DFT results

compound & symmetry & case & theory & remark & result \\
\hline
MgO & - & gold hopping between interstitial positions, path: the lowest for long-range travel, charge +1 & r2SCAN & not checked against measurements & migration energy E$_m$ at ΔV/V$_0$ = -1.5% (hydrostatic) 0.421 eV; migration energy E$_m$ at ΔV/V$_0$ = +1.5% (hydrostatic) 0.408 eV; lowest migration barrier over all orientations under -2% biaxial strain in the (001) plane 0.449 eV; lowest migration barrier over all orientations under +2% biaxial strain in the (001) plane 0.636 eV; migration energy at -1% strain under uniaxial stress along [110], most favorable orientation 0.409 eV; migration energy at +1% strain under uniaxial stress along [110], most favorable orientation 0.520 eV \\
GaP & - & sulfur hopping between interstitial positions, path: the lowest for long-range travel, charge 0 & r2SCAN & not checked against measurements & migration energy E$_m$ at ΔV/V$_0$ = -1.5% (hydrostatic) 0.871 eV; migration energy E$_m$ at ΔV/V$_0$ = +1.5% (hydrostatic) 0.830 eV; lowest migration barrier over all orientations under -2% biaxial strain in the (001) plane 0.829 eV; lowest migration barrier over all orientations under +2% biaxial strain in the (001) plane 0.789 eV; migration energy at -1% strain under uniaxial stress along [110], most favorable orientation 0.850 eV; migration energy at +1% strain under uniaxial stress along [110], most favorable orientation 0.883 eV \\
cubic Sc$_2$O$_3$ & Ia$\bar{3}$ & germanium hopping between interstitial positions, path: the lowest for long-range travel, charge 0 & r2SCAN & a rival form or path lies close; not checked against measurements & migration energy E$_m$ at ΔV/V$_0$ = -1.5% (hydrostatic) 1.470 eV; migration energy E$_m$ at ΔV/V$_0$ = +1.5% (hydrostatic) 1.299 eV; lowest migration barrier over all orientations under -2% biaxial strain in the (001) plane 1.233 eV; migration energy at -1% strain under uniaxial stress along [110], most favorable orientation 1.313 eV; migration energy at +1% strain under uniaxial stress along [110], most favorable orientation 1.333 eV \\
InP & - & hafnium hopping between interstitial positions, path: the lowest for long-range travel, charge +4 & r2SCAN & this method missed its lab check & migration energy E$_m$ at ΔV/V$_0$ = -1.5% (hydrostatic) 2.494 eV; migration energy E$_m$ at ΔV/V$_0$ = +1.5% (hydrostatic) 2.466 eV; lowest migration barrier over all orientations under -2% biaxial strain in the (001) plane 2.469 eV; lowest migration barrier over all orientations under +2% biaxial strain in the (001) plane 2.433 eV; migration energy at -1% strain under uniaxial stress along [110], most favorable orientation 2.457 eV; migration energy at +1% strain under uniaxial stress along [110], most favorable orientation 2.452 eV \\
alpha-quartz GeO2 & P3121 & Mo migration by the interstitial mechanism, path: the lowest for long-range travel along one line, charge +2 & r2SCAN & a rival form or path lies close; the supercell may bias an open shell's anisotropy; not checked against measurements & migration energy E$_m$ at ΔV/V$_0$ = -1.5% (hydrostatic) 1.249 eV; migration energy E$_m$ at ΔV/V$_0$ = +1.5% (hydrostatic) 1.285 eV; hopping barrier for (001) biaxial strain of -2% 1.212 eV; hopping barrier for (001) biaxial strain of +2% 1.333 eV; migration energy at -1% strain under uniaxial stress along [100], most favorable orientation 1.271 eV; migration energy at +1% strain under uniaxial stress along [100], most favorable orientation 1.300 eV \\
cubic BAs & - & platinum hopping between interstitial positions, path: the lowest for long-range travel, charge 0 & r2SCAN & not checked against measurements & migration energy E$_m$ at ΔV/V$_0$ = -1.5% (hydrostatic) 1.147 eV; migration energy E$_m$ at ΔV/V$_0$ = +1.5% (hydrostatic) 0.994 eV; lowest migration barrier over all orientations under -2% biaxial strain in the (001) plane 1.146 eV; lowest migration barrier over all orientations under +2% biaxial strain in the (001) plane 0.848 eV; migration energy at -1% strain under uniaxial stress along [110], most favorable orientation 1.014 eV \\